Zn₆As₃Br₂Cl (space group Pbam, orthorhombic), (010) surface plane; r2SCAN+rVV10; ionization potential 5.6 eV
CdSn₃O₇ (space group P1̄, triclinic), (1̄21) surface plane; DFT-r2SCAN; ionization potential 7.2 eV
EuB₂O₄ (space group C2/c, monoclinic), (100) surface plane; DFT-r2SCAN; ionization potential 1.6 eV
LiCl·H₂O (space group Pmma, orthorhombic), (011) surface plane; r2SCAN+rVV10; ionization potential 6.7 eV
SrLaZnNbO₆ (space group P2₁, monoclinic), (100) surface plane; DFT-r2SCAN; ionization potential 6.4 eV
CsSc₁₃Hf₂Se₁₂S₁₂ (space group P2/m, monoclinic), (001) surface plane; r2SCAN+rVV10; ionization potential 4.8 eV
monoclinic Ba₂BiSbO₆, (112̄) surface plane; DFT-r2SCAN; ionization potential 5.5 eV
hexagonal SrNiO₃ (space group P6₃/mmc, hexagonal), (101̄0) surface plane, no spin; DFT-r2SCAN; ionization potential 4.5 eV
SrMg₂As₂ (space group P3̄m1, trigonal), (011̄1) surface plane; r2SCAN+rVV10; ionization potential 4.0 eV
Zn₄PSeSCl (space group Pc, monoclinic), (010) surface plane; DFT-r2SCAN; ionization potential 5.8 eV
Cu₃(BO₃)₂ (space group I4̄, tetragonal), (110) surface plane; r2SCAN+U+rVV10; ionization potential 6.2 eV
K3HgInTeS3 (space group P21/c), (10-1) surface; DFT-r2SCAN; ionization potential 4.8 eV
SrHf(BO3)2 (space group R-3), (01-12) surface; DFT-r2SCAN; ionization potential 7.5 eV
ScAlO₃ (space group P6₃/mmc, hexagonal), (101̄0) surface plane; DFT-r2SCAN; ionization potential 5.8 eV
tetragonal LaVO₄ (space group I4₁/amd, tetragonal), (100) surface plane; DFT-r2SCAN; ionization potential 7.2 eV
RbKNb2O6 (space group P4mm), (210) surface; DFT-r2SCAN; ionization potential 6.2 eV
Ag3Sn5P6 (space group I-43m), (100) surface; DFT-r2SCAN; ionization potential 4.5 eV
LaLuSe₃ (space group Pnma, orthorhombic), (101) surface plane; r2SCAN+rVV10; ionization potential 6.0 eV
CaBe₂Al₂N₄ (space group P4/m, tetragonal), (130) surface plane; DFT-r2SCAN; ionization potential 4.3 eV
Ca₂₆ZrC₂₇Se₉ (space group P6̄m2, hexagonal), (112̄0) surface plane; DFT-r2SCAN; ionization potential 2.9 eV
phenacite-type Li₂MoO₄, (213̄1) surface plane; DFT-r2SCAN; ionization potential 7.3 eV
Al₂Si₂O₇ (space group C2/c, monoclinic), (110) surface plane; DFT-r2SCAN; ionization potential 8.3 eV
Cs2CuMnSe2S2 (space group Fdd2), (010) surface; DFT-r2SCAN; ionization potential 4.0 eV
LiInHfS₄ (space group P4₁22, tetragonal), (110) surface plane; r2SCAN+rVV10; ionization potential 6.3 eV
NbO(PO4) (space group P21/c), (100) surface; DFT-r2SCAN; ionization potential 9.1 eV
WMoP₂N₂ (space group Pmc2₁, orthorhombic), (010) surface plane; DFT-r2SCAN; ionization potential 5.3 eV
Rb₂SiBr₄ (space group P2₁/m, monoclinic), (101̄) surface plane; DFT-r2SCAN; ionization potential 5.7 eV
Sr₂NF (space group R3̄m, rhombohedral), (101̄4) surface plane; DFT-r2SCAN; ionization potential 2.6 eV
Li3Ca2PN4 (space group P21), (10-1) surface; DFT-r2SCAN; ionization potential 2.1 eV
Zn₂Ga₂O₅ (space group Cmcm, orthorhombic), (021) surface plane; DFT-r2SCAN; ionization potential 5.9 eV
TiSi₂O₆ (space group C2, monoclinic), (001) surface plane; DFT-r2SCAN; ionization potential 8.5 eV
cristobalite-type BPO₄ (space group I4̄, tetragonal), (100) surface plane; DFT-r2SCAN; ionization potential 9.2 eV